Simulation summary

Task: estimate the DFT-PBEsol result for BaLuTe2 (P4/mmm, No. 123).
Answer: K0 43 GPa